Calculated properties

| Compound | Symmetry | System | Theory | Remark | Result |
|---|---|---|---|---|---|
| Cu | Fm-3m | free-standing 0.76 nm thick (110) film, 6 atomic layers, with 5.5 H atoms/nm² adsorbed in an ordered layer on the top face, 300 K, current along [001] | r²SCAN | not checked against measurements | ballistic conductance per width (Fermi level shifted by -0.2 eV) 7.23 G₀/nm; ballistic conductance per width (Fermi level shifted by -0.1 eV) 7.35 G₀/nm; ballistic conductance per width (Fermi level shifted by +0.1 eV) 7.43 G₀/nm; ballistic conductance per width (Fermi level shifted by +0.2 eV) 7.34 G₀/nm |
| Mo | Im-3m | free-standing 2.28 nm thick (111) film, 25 atomic layers, 300 K, current along [10-1] | PBEsol + non-self-consistent spin-orbit coupling on rescaled r²SCAN geometries | not checked against measurements | ballistic conductance per width 14.7 G₀/nm; ballistic conductance per cross-sectional area 0.505 ×10¹⁵ S/m²; ratio to the bulk's ballistic conductance per area 0.413; ratio to the bulk's conductivity (at the same constant relaxation time) 0.151 |
| scandium trialuminide | Pm3̄m, no. 221 | freestanding 3.03-nm-thick (110)-oriented thin film, 21 atomic layers, Al-terminated on both sides, T = 300 K, transport along [001] | r²SCAN | not checked against measurements | ballistic conductance per width (Fermi level shifted by -0.2 eV) 21.4 G₀/nm; ballistic conductance per width (Fermi level shifted by -0.1 eV) 21.7 G₀/nm; ballistic conductance per width (Fermi level shifted by +0.1 eV) 18.1 G₀/nm; ballistic conductance per width (Fermi level shifted by +0.2 eV) 17.6 G₀/nm |
| cobalt monosilicide | P2₁3, no. 198 | freestanding 0.44-nm-thick (100)-oriented thin film, slab of 8 atomic layers ending in Co/Si on each side, both truncated 0.87 Å above the next Co/Si plane, 300 K, current flow along the in-plane <100> axis of higher conductance | PBEsol on rescaled r²SCAN geometries | not checked against measurements; the relaxation wasn't fully converged; functionals differ widely on its moments | ballistic conductance per width (Fermi level shifted by -0.2 eV) 2.42 G₀/nm; ballistic conductance per width (Fermi level shifted by -0.1 eV) 1.74 G₀/nm; ballistic conductance per width (Fermi level shifted by +0.1 eV) 2.05 G₀/nm; ballistic conductance per width (Fermi level shifted by +0.2 eV) 2.74 G₀/nm |
| iridium | Fm3̄m, no. 225 | freestanding 1.16-nm-thick (100)-oriented thin film, 6 atomic planes, ordered array of 6.7 N adatoms per nm² on the upper surface, at 300 K, current flow in the [001] direction | PBEsol on rescaled r²SCAN geometries | not checked against measurements | ballistic conductance per width 20.9 G₀/nm; ballistic conductance per cross-sectional area 1.41 ×10¹⁵ S/m²; ratio to the bulk's ballistic conductance per area 0.683; ratio to the bulk's conductivity (at the same constant relaxation time) 0.421; ratio to the clean film's ballistic conductance (along the same crystal direction) 0.796 |
| Ta | Im-3m | free-standing 0.66 nm thick (100) film, 4 atomic layers, 300 K, current along [001] | PBEsol + non-self-consistent spin-orbit coupling on rescaled r²SCAN geometries | not checked against measurements | ballistic conductance per width 7.49 G₀/nm; ballistic conductance per cross-sectional area 0.883 ×10¹⁵ S/m²; ratio to the bulk's ballistic conductance per area 0.474; ratio to the bulk's conductivity (at the same constant relaxation time) 0.240 |
| tungsten disilicide | I4/mmm, no. 139 | freestanding 1.36-nm-thick (110)-oriented thin film, 6-layer slab at 300 K, current in the [11̄1̄] direction | r²SCAN | not checked against measurements | ballistic conductance per width (Fermi level shifted by -0.2 eV) 7.91 G₀/nm; ballistic conductance per width (Fermi level shifted by -0.1 eV) 7.80 G₀/nm; ballistic conductance per width (Fermi level shifted by +0.1 eV) 5.77 G₀/nm; ballistic conductance per width (Fermi level shifted by +0.2 eV) 5.28 G₀/nm |
| NiSi | Pnma | free-standing 0.5 nm thick (010) film, 3 atomic layers, 300 K, current along [001] | r²SCAN | not checked against measurements | ballistic conductance per width 4.49 G₀/nm; ballistic conductance per cross-sectional area 0.696 ×10¹⁵ S/m²; ratio to the bulk's ballistic conductance per area 1.38; ratio to the bulk's conductivity (at the same constant relaxation time) 1.11 |
| NiAl | Pm-3m | free-standing 4.05 nm thick (110) film, 20 atomic layers, 300 K, current along [1-10] | RPBE on rescaled r²SCAN geometries | not checked against measurements | ballistic conductance per width 47.0 G₀/nm; ballistic conductance per cross-sectional area 0.883 ×10¹⁵ S/m²; ratio to the bulk's ballistic conductance per area 0.886; ratio to the bulk's conductivity (at the same constant relaxation time) 0.815 |
| Rh | Fm-3m | free-standing 1.14 nm thick (100) film, 6 atomic layers, with 6.9 F atoms/nm² adsorbed in an ordered layer on the top face, 300 K, current along [011] | r²SCAN | not checked against measurements | ballistic conductance per width 18.5 G₀/nm; ballistic conductance per cross-sectional area 1.26 ×10¹⁵ S/m²; ratio to the bulk's ballistic conductance per area 0.544; ratio to the bulk's conductivity (at the same constant relaxation time) 0.371; ratio to the clean film's ballistic conductance (along the same crystal direction) 0.682 |
| molybdenum phosphide | P6̄m2, no. 187 | freestanding 1.12-nm-thick (101̄0)-oriented thin film, 8 atomic planes, asymmetric terminations, P-terminated upper surface with an ordered array of 9.7 N adatoms per nm², 300 K, current parallel to [0001] | RPBE on rescaled r²SCAN geometries | not checked against measurements | ballistic conductance per width (Fermi level shifted by -0.2 eV) 10.3 G₀/nm; ballistic conductance per width (Fermi level shifted by -0.1 eV) 10.7 G₀/nm; ballistic conductance per width (Fermi level shifted by +0.1 eV) 9.33 G₀/nm; ballistic conductance per width (Fermi level shifted by +0.2 eV) 8.64 G₀/nm |
| vanadium disilicide | P6₂22, no. 180 | freestanding 0.74-nm-thick (101̄0)-oriented thin film, atomic layers: 11, termination: Si on both faces, as-cut spacing to next Si layer: 0.64 Å, temperature: 300 K, transport direction: [0001] | r²SCAN | not checked against measurements | ballistic conductance per width 3.75 G₀/nm; ballistic conductance per cross-sectional area 0.392 ×10¹⁵ S/m²; ratio to the bulk's ballistic conductance per area 0.972; ratio to the bulk's conductivity (at the same constant relaxation time) 0.516 |
| Os | P63/mmc | free-standing 0.47 nm thick (10-10) film, 4 atomic layers, both faces Os-terminated and cut 0.79 Å above the next layer, 300 K, current along [1-210] | RPBE on rescaled r²SCAN geometries | not checked against measurements | ballistic conductance per width 8.71 G₀/nm; ballistic conductance per cross-sectional area 1.41 ×10¹⁵ S/m²; ratio to the bulk's ballistic conductance per area 1.21; ratio to the bulk's conductivity (at the same constant relaxation time) 0.830 |
| CuAl2 | I4/mcm | free-standing 1.1 nm thick (100) film, 11 atomic layers, both faces Al-terminated and cut 1.09 Å above the next Al layer, 300 K, current along [001] | r²SCAN | not checked against measurements | ballistic conductance per width (Fermi level shifted by -0.2 eV) 15.0 G₀/nm; ballistic conductance per width (Fermi level shifted by -0.1 eV) 14.5 G₀/nm; ballistic conductance per width (Fermi level shifted by +0.1 eV) 13.6 G₀/nm; ballistic conductance per width (Fermi level shifted by +0.2 eV) 13.7 G₀/nm |
| cobalt disilicide | Fm3̄m, no. 225 | freestanding 0.61-nm-thick (111)-oriented thin film, 6 atomic layers, Si termination top and bottom, bulk-truncated d12(Si–Co) = 0.77 Å, ordered Cl adatoms (8.2 nm⁻²) on the top face only, 300 K, I ∥ [12̄1] | PBEsol on rescaled r²SCAN geometries | not checked against measurements | ballistic conductance per width (Fermi level shifted by -0.2 eV) 5.43 G₀/nm; ballistic conductance per width (Fermi level shifted by -0.1 eV) 4.87 G₀/nm; ballistic conductance per width (Fermi level shifted by +0.1 eV) 3.64 G₀/nm; ballistic conductance per width (Fermi level shifted by +0.2 eV) 3.46 G₀/nm |
| CoAl | Pm-3m | free-standing 0.71 nm thick (100) film, 5 atomic layers, both faces Al-terminated, 300 K, current along [010] | r²SCAN on rescaled PBEsol geometries | not checked against measurements | ballistic conductance per width (Fermi level shifted by -0.2 eV) 7.17 G₀/nm; ballistic conductance per width (Fermi level shifted by -0.1 eV) 6.77 G₀/nm; ballistic conductance per width (Fermi level shifted by +0.1 eV) 6.97 G₀/nm; ballistic conductance per width (Fermi level shifted by +0.2 eV) 7.37 G₀/nm |